Calculated properties

Calculations on polar orthorhombic (Pca21) Hf0.5Zr0.5O2 with Sr on 3.12% of the cation sites and compensating vacancies on 1.56% of the O sites ((111) film at -2% biaxial strain, one quasi-random Zr16Hf15SrO63 cell, lowest unconstrained path found for polarization reversal in 32 formula units) with r²SCAN+rVV10 yield an average volume per cation in the transition-state structure of 33.27 Å³ and a calculated bandgap (at the transition state) of 4.16 eV.
With r²SCAN+rVV10, we obtain for Hf0.75Zr0.25O2 (polar orthorhombic Pca2₁) doped with Sc on 12.5% of the cation sublattice and charge-balanced by vacancies on 3.12% of O sites (stress-free, one quasi-random Hf21Zr7Sc4O62 cell, uniform polarization reversal with the polar and spacer layers swapping roles) an average volume per cation in the transition-state structure of 33.30 Å³ and a calculated bandgap (at the transition state) of 4.40 eV.
Calculations on Sn-alloyed polar Pca2₁ ZrO2 with Sn on 6.25% of cation sites ((001) film at 0% biaxial strain, one quasi-random Zr30Sn2O64 cell, lowest unconstrained path found for polarization reversal in 32 formula units) with r²SCAN+rVV10 yield an average volume per cation in the transition-state structure of 34.03 Å³ and a calculated bandgap (at the transition state) of 4.56 eV.
Calculations on ZrO2 (polar orthorhombic, No. 29) doped with La on 3.12% of cation sites and H on 1.56% of anion sites (stress-free, one quasi-random Zr31LaO63H cell, uniform polarization reversal with the polar and spacer layers swapping roles) with r²SCAN+rVV10 yield an average volume per cation in the transition-state structure of 34.34 Å³ and a calculated bandgap (at the transition state) of 4.48 eV.
Calculations on polar orthorhombic (Pca21) HfO2 with Y on 6.25% of the cation sites and compensating vacancies on 1.56% of the O sites ((001) film at +2% biaxial strain, one quasi-random Hf30Y2O63 cell, uniform polarization reversal with the polar and spacer layers swapping roles) with r²SCAN+rVV10 yield an average volume per cation in the transition-state structure of 34.74 Å³ and a calculated bandgap (at the transition state) of 3.89 eV.
Calculations on polar orthorhombic (Pca21) Hf0.75Zr0.25O2 with Mg on 3.12% of the cation sites and compensating vacancies on 1.56% of the O sites (stress-free, one quasi-random Hf23Zr8MgO63 cell, uniform polarization reversal with the polar and spacer layers swapping roles) with r²SCAN+rVV10 (remark: another path to the same state is lower) yield an average volume per cation in the transition-state structure of 35.44 Å³ and a calculated bandgap (at the transition state) of 4.21 eV.
Calculations on (Ca, Hf) co-doped layered hexagonal AlN with 16.7% Ca and 16.7% Hf on the cation sites, layers held flat (clamped to the wurtzite phase's (0001) plane at +1% biaxial strain, one quasi-random Al32Ca8Hf8N48 cell) with r²SCAN+rVV10 yield a cell volume normalized per cation site of 22.05 Å³, a c/a of 1.378 and a half the trace of the in-plane stress tensor (tensile positive) of -17.9 GPa.
With r²SCAN+rVV10, we obtain for polar Pca2₁ ZrO2 with cation-site fractions of 6.25% Y and 3.12% W (stress-free, one quasi-random Zr29Y2WO64 cell, uniform polarization reversal with oxygen crossing the cation planes, through Pbcm) an average volume per cation in the transition-state structure of 33.28 Å³ and a calculated bandgap (at the transition state) of 2.95 eV.
With r²SCAN+rVV10, we obtain for antipolar orthorhombic (Pbca) Hf0.5Zr0.5O2 with Sn on 6.25% of the cation sites (clamped to the polar phase's (111) plane at -2% biaxial strain, in its own lowest orientation, one quasi-random Hf15Zr15Sn2O64 cell) a cell volume normalized per cation site of 32.56 Å³ and a half the trace of the in-plane stress tensor (tensile positive) of -7.6 GPa.
With r²SCAN+rVV10, we obtain for (Ca, Hf) co-doped layered hexagonal Al0.75Sc0.25N with 8.33% Ca and 8.33% Hf on the cation sites, layers held flat (stress-free, one quasi-random Al28Sc12Hf4Ca4N48 cell) a cell volume normalized per cation site of 23.03 Å³ and a c/a of 1.251.
Calculations on rock-salt AlN co-doped with 12.5 at.% Be and 12.5 at.% Hf (cation basis) (stress-free, one quasi-random Al36Be6Hf6N48 cell) with r²SCAN+rVV10 yield a cell volume normalized per cation site of 17.51 Å³.
With r²SCAN+rVV10, we obtain for antipolar orthorhombic (Pbca) Hf0.5Zr0.5O2 with Ga on 3.12% of the cation sites and P on 3.12% of the cation sites (stress-free, one quasi-random Hf15Zr15GaPO64 cell) a cell volume normalized per cation site of 33.29 Å³.
Calculations on Hf0.5Zr0.5O2 (polar orthorhombic Pca2₁) doped with Mg on 6.25% of the cation sublattice and charge-balanced by vacancies on 3.12% of O sites ((111) film at 0% biaxial strain, one quasi-random Hf15Zr15Mg2O62 cell, lowest unconstrained path found for polarization reversal in 32 formula units) with r²SCAN+rVV10 yield an average volume per cation in the transition-state structure of 33.37 Å³ and a calculated bandgap (at the transition state) of 4.45 eV.
Calculations on antipolar orthorhombic (Pbca) HfO2 with Y on 6.25% of the cation sites and W on 3.12% of the cation sites (stress-free, one quasi-random Hf29Y2WO64 cell) with r²SCAN+rVV10 yield a cell volume normalized per cation site of 33.13 Å³.
With r²SCAN+rVV10, we obtain for Ce-substituted Pbca HfO2 (antipolar orthorhombic), Ce/(all cations) = 12.5% (clamped to the polar phase's (111) plane at -2% biaxial strain, in its own lowest orientation, one quasi-random Hf28Ce4O64 cell) a cell volume normalized per cation site of 33.26 Å³ and a half the trace of the in-plane stress tensor (tensile positive) of -7.1 GPa.
Calculations on zincblende Al0.67Sc0.33N containing substitutional Ti (8.33 at.%, cation basis) and C (8.33 at.%, anion basis) (stress-free, one quasi-random Al28Sc16Ti4C4N44 cell) with r²SCAN+rVV10 yield a cell volume normalized per cation site of 23.76 Å³.